DFT results

At the PBE0-D3(BJ) level, gaseous SiEt shows a dipole moment of 1.31 D, an E_HOMO of -4.90 eV, a calculated frontier orbital energy gap of 2.29 eV, a ZPE of 165.8 kJ/mol, a S°(298 K) of 289 J/(mol K) and a harmonic frequency of the mode with the highest IR intensity of 3039 cm⁻¹.
At the ωB97M-V without VV10//ωB97X-D3(BJ) level, gaseous Si(iBu)F3 (name: trifluoro(isobutyl)silane) shows a dipole moment of 2.66 D.
According to PBE0-D3(BJ), gaseous Ta(NtBu)(OiPr)3 has a dipole moment of 0.97 D, an E_HOMO of -6.74 eV, a calculated frontier orbital energy gap of 6.50 eV, a ZPE of 1106.7 kJ/mol, a S°(298 K) of 691 J/(mol K) and a harmonic frequency of the mode with the highest IR intensity of 1172 cm⁻¹.
At the scalar-relativistic r2SCAN level, the Zn + Kr system (two neutral atoms in free space) (lowest electronic state found, positive when Kr carries the partial positive charge) shows a dipole moment at a separation of 0.6 Å of 2.52 D, a dipole moment at a separation of 0.7 Å of 1.42 D, a dipole moment at a separation of 0.8 Å of 2.08 D, a dipole moment at a separation of 0.9 Å of 2.94 D, a dipole moment at a separation of 1 Å of 3.59 D and a dipole moment at a separation of 1.1 Å of 4.08 D.
According to PBE0-D3(BJ), gaseous ZnFCl has a dipole moment of 0.60 D, an E_HOMO of -9.45 eV, a calculated frontier orbital energy gap of 7.65 eV, a ZPE of 8.5 kJ/mol, a S°(298 K) of 269 J/(mol K) and a harmonic frequency of the mode with the highest IR intensity of 716 cm⁻¹.
At the ωB97M-V without VV10//ωB97X-D3(BJ) level, gaseous Ga(CH2SiMe3)Cl2 (name: dichloro(trimethylsilylmethyl)gallium) shows a dipole moment of 3.46 D.
According to PBE0-D3(BJ), gaseous NbH5 has a dipole moment of 1.55 D, an E_HOMO of -8.30 eV, a calculated frontier orbital energy gap of 5.17 eV, a ZPE of 82.9 kJ/mol, a S°(298 K) of 260 J/(mol K) and a harmonic frequency of the mode with the highest IR intensity of 1785 cm⁻¹.
At the ωB97M-V without VV10//ωB97X-D3(BJ) level, gaseous HNMe2 (name: dimethylamine) shows a dipole moment of 1.03 D and an orientationally averaged static electronic polarizability of 5.69 Å³.
At the scalar-relativistic r2SCAN level, the H + Ne system (two neutral atoms in free space) (lowest electronic state found, positive when Ne carries the partial positive charge) shows a dipole moment at a separation of 1.2 Å of 1.47 D, a dipole moment at a separation of 1.3 Å of 1.19 D, a dipole moment at a separation of 1.4 Å of 0.95 D, a dipole moment at a separation of 1.5 Å of 0.76 D, a dipole moment at a separation of 1.6 Å of 0.60 D and a dipole moment at a separation of 1.8 Å of 0.37 D.
According to rev-vdW-DF2, gaseous Al2(dmae)2Cl4 (from the crystal with space group P21/c, 2 formula units per primitive cell, hypothetical packing copied from the Ga analogue) has a dipole moment of 0.00 D, a lowest normal-mode frequency (harmonic) of 16 cm⁻¹, a mean Al–Cl bond distance of 2.168 angstrom, a mean Al–O bond distance of 1.869 angstrom and a mean Al–N bond distance of 2.131 angstrom.
According to ωB97X-D3(BJ), gaseous MoH(SiHCl2)Cp(CO)(NO) has a dipole moment of 4.98 D.
At the scalar-relativistic r2SCAN level, the Y + Ba system (two neutral atoms in free space) (lowest electronic state found, positive when Ba carries the partial positive charge) shows a dipole moment at a separation of 0.8 Å of 0.80 D, a dipole moment at a separation of 0.9 Å of 2.58 D, a dipole moment at a separation of 1 Å of 3.21 D, a dipole moment at a separation of 1.1 Å of 3.21 D, a dipole moment at a separation of 1.2 Å of 1.87 D and a dipole moment at a separation of 1.3 Å of 0.72 D.
According to ωB97X-D3(BJ), gaseous ScCl3 has a dipole moment of 0.01 D.
At the ωB97M-V without VV10//ωB97X-D3(BJ) level, gaseous BCl(OH2) (name: aquachloroboron) shows a dipole moment of 3.68 D.
According to ωB97X-D3(BJ), gaseous triplet CuH(OH)Cl (remark: a species has a lower, rearranged form; a species is a high-lying triplet, not what would really form) has a dipole moment of 2.56 D.
According to scalar-relativistic r2SCAN, an isolated pair of neutral Cu and Re atoms (lowest electronic state found, positive if the Re end is positive) has a dipole moment at a separation of 0.8 Å of 2.68 D, a dipole moment at a separation of 0.9 Å of 2.64 D, a dipole moment at a separation of 1 Å of 2.46 D, a dipole moment at a separation of 1.1 Å of 2.22 D, a dipole moment at a separation of 1.2 Å of 1.26 D and a dipole moment at a separation of 1.3 Å of 1.16 D.
According to scalar-relativistic r2SCAN, the Rb + In system (two neutral atoms in free space) (lowest electronic state found, positive when In carries the partial positive charge) has a dipole moment at a separation of 2.2 Å of -7.57 D, a dipole moment at a separation of 2.4 Å of -7.70 D, a dipole moment at a separation of 2.6 Å of -7.99 D, a dipole moment at a separation of 2.8 Å of -8.42 D and a dipole moment at a separation of 3 Å of -5.72 D.
According to ωB97M-V without VV10//ωB97X-D3(BJ), gaseous Mo(NCMe)2 (name: bis(acetonitrile)molybdenum) has a dipole moment of 0.00 D.
At the PBE0-D3(BJ) level, gaseous CH3NCH2 shows an electric dipole moment of 1.51 D, an E_HOMO of -7.38 eV, a calculated HOMO-LUMO gap (E_LUMO − E_HOMO) of 6.93 eV, a zero-point energy of 179.2 kJ/mol and a S°(298 K) of 260 J/(mol K).
According to PBE0-D3(BJ), gaseous ZrCl4(C2H4) has a dipole moment of 2.88 D, an E_HOMO of -8.72 eV, a calculated frontier orbital energy gap of 6.06 eV, a ZPE of 153.0 kJ/mol, a S°(298 K) of 458 J/(mol K) and a harmonic frequency of the mode with the highest IR intensity of 413 cm⁻¹.
At the PBE0-D3(BJ) level, gaseous Cr(CO)5(thf) (thf: tetrahydrofuran) shows a dipole moment of 6.41 D, an E_HOMO of -6.29 eV, a calculated frontier orbital energy gap of 4.52 eV, a ZPE of 426.6 kJ/mol, a S°(298 K) of 563 J/(mol K) and a harmonic frequency of the mode with the highest IR intensity of 2057 cm⁻¹.
At the ωB97M-V without VV10//ωB97X-D3(BJ) level, gaseous CF2Cl (name: chlorodifluoromethyl radical) shows a dipole moment of 0.46 D.
According to PBE0-D3(BJ), gaseous RuCpH(CO)2 has a dipole moment of 3.47 D, an E_HOMO of -6.78 eV, a calculated frontier orbital energy gap of 6.06 eV, a ZPE of 289.3 kJ/mol, a S°(298 K) of 401 J/(mol K) and a harmonic frequency of the mode with the highest IR intensity of 2074 cm⁻¹.
According to ωB97X-D3(BJ), gaseous Si(CH3)(OSiH3)2(OSi(OCH3)2(CH2CH2CH3)) has a dipole moment of 1.49 D.
According to ωB97X-D3(BJ), gaseous PtH(CH3)(cod) (cod: 1,5-cyclooctadiene) has a dipole moment of 4.08 D.
At the rev-vdW-DF2 level, gaseous AlC6H16NO, the monomer of Al2(dmae)2(Me)4 (from the crystal with space group Pccn, 4 formula units per primitive cell, hypothetical packing copied from the In analogue) shows a dipole moment of 5.10 D and a lowest normal-mode frequency (harmonic) of 56 cm⁻¹.
According to PBE0-D3(BJ), gaseous vtms (vtms: vinyltrimethylsilane, SiC5H12) has an electric dipole moment of 0.17 D, an E_HOMO of -7.61 eV, a calculated HOMO-LUMO gap (E_LUMO − E_HOMO) of 7.38 eV, a zero-point energy of 402.2 kJ/mol and a S°(298 K) of 394 J/(mol K).
At the rev-vdW-DF2 level, gaseous Ta2(OiPr)8(OMe)2 (from the crystal with space group P-1, 1 formula unit per primitive cell) shows a dipole moment of 0.00 D, a lowest normal-mode frequency (harmonic) of 22 cm⁻¹, a mean Ta–O bond distance of 1.999 angstrom and a mean bridged Ta-Ta distance of 3.496 Å.
According to ωB97X-D3(BJ), gaseous CoH2Cp(CO) has a dipole moment of 2.06 D.
According to PBE0-D3(BJ), gaseous V(SH)4 has a dipole moment of 0.01 D, an E_HOMO of -7.66 eV, a calculated frontier orbital energy gap of 4.11 eV, a ZPE of 97.0 kJ/mol, a S°(298 K) of 413 J/(mol K) and a harmonic frequency of the mode with the highest IR intensity of 435 cm⁻¹.
At the scalar-relativistic r2SCAN level, an isolated pair of neutral Ar and Ta atoms (lowest electronic state found, positive if the Ta end is positive) shows a dipole moment at a separation of 0.3 Å of -2.15 D, a dipole moment at a separation of 0.35 Å of -3.27 D, a dipole moment at a separation of 0.4 Å of -3.26 D, a dipole moment at a separation of 0.45 Å of -3.04 D, a dipole moment at a separation of 0.5 Å of -3.03 D and a dipole moment at a separation of 0.6 Å of -1.18 D.
According to ωB97M-V without VV10//ωB97X-D3(BJ), gaseous Zn(SiCl3)Cl (name: chloro(trichlorosilyl)zinc) has a dipole moment of 0.63 D.